hybrid DFT (HSE06) run on Li₂MgTiSe₄ [P2/m, no. 10] finished: CBM effective mass = 0.45 m_e
DFT (r2SCAN) run on In3AsO4 [P63] finished: CBM effective mass = 0.51 m_e
AM05+SOC run on FrScTe2 [P63/mmc] finished: CBM effective mass = 0.59 m_e
TASK run on TiMnRhGe [F4̄3m, no. 216] finished: CBM effective mass = 2.76 m_e
N12 run on ordered BeMgSe₁.₅Te₀.₅ [R3m, no. 160] finished: CBM effective mass = 0.21 m_e
HSEsol+SOC run on ordered Ba₀.₅Ca₀.₅N₆ [Pm, no. 6] finished: CBM effective mass = 1.44 m_e
SOGGA run on Al₅N₃O₃ [Pmm2, no. 25] finished: CBM effective mass = 0.52 m_e
DFT-PBEsol run on BaAu₂SiO₃Se [P1, no. 1] finished: CBM effective mass = 0.47 m_e
r2SCAN+rVV10 run on Sr₂SnPbBr₈ [C2/m, no. 12] finished: CBM effective mass = 0.69 m_e
DFT (LDA) run on LiNbOsPb [F4̄3m, no. 216] finished: CBM effective mass = 0.40 m_e
rev-vdW-DF2 run on SrPbHg₂O₂S₂ [P3m1, no. 156] finished: CBM effective mass = 0.25 m_e
DFT (r2SCAN) run on SrCa2Te3 [P-3m1] finished: CBM effective mass = 0.36 m_e
HLE16 run on Ba₂Bi₂O₂Te₃ [C2/m, no. 12] (remark: doubtful) finished: CBM effective mass = 0.41 m_e
vdW-DF-C09 run on ordered In₀.₂Ga₀.₄Al₀.₄P [I4̄m2, no. 119] finished: CBM effective mass = 0.28 m_e
SCAN run on NaAu₃HfTe₄ [P4̄3m, no. 215] finished: CBM effective mass = 0.10 m_e
DFT-PBEsol run on Ca₂InSbO₆ [C2/m, no. 12] finished: CBM effective mass = 0.38 m_e